Simulation summary

clean (110) facet of W, tetrakis(dimethylamido)hafnium adsorbed on a full inhibitor layer of phenylphosphonic acid (bound by PhPO3H2 → PC6H6O3* + ½ H2; 2.0 per nm²), less one molecule per cell,, 1.48 nm² supercell by optB88-vdW//r2SCAN+rVV10 (remark: not checked against measurements) -> molecular ΔE_ads (negative for binding) -2.09 eV
a-HfO2 slab with 6.7 surface OH per nm², trimethylgallium adsorbed on a full inhibitor layer of butanethiol (bound by BuSH + OH* → C4H9S* + H2O; 3.3 per nm²), less one molecule per cell,, 1.19 nm² supercell by r2SCAN+rVV10 (remark: not checked against measurements; one patch of a glass that a learned potential made) -> molecular ΔE_ads (negative for binding) -0.99 eV
clean (0001) facet of Ru, H2O adsorbed on a full inhibitor layer of octylphosphonic acid (bound by OctPO3H2 → PC8H18O3* + ½ H2; 5.7 per nm²), 1.57 nm² supercell by rev-vdW-DF2//r2SCAN+rVV10 (remark: r2SCAN+rVV10 missed its lab check on layers' densities and losses; includes a rearrangement of the surface) -> molecular ΔE_ads (negative for binding) -0.96 eV
methylated amorphous SiO2 (a model of SiOCH), with 2.8 Si-CH3 and 1.4 OH per nm², (1,3-cyclohexadiene)(methylcyclopentadienyl)iridium adsorbed, 1.45 nm² cell by r2SCAN+rVV10 (remark: not checked against measurements; one patch of a glass that a learned potential made; the slab may have a lower form) -> molecular ΔE_ads (negative for binding) -0.81 eV
bare TiN(100), tricarbonyl(trimethylenemethane)ruthenium adsorbed on a full inhibitor layer of pinacolborane (bound by HBpin → HBpin*; 2.2 per nm²), less one molecule per cell,, 1.78 nm² cell by optB88-vdW//r2SCAN+rVV10 (remark: not checked against measurements; its electronic state is in doubt; the inhibitors move aside, over an unknown barrier) -> molecular ΔE_ads (negative for binding) -1.28 eV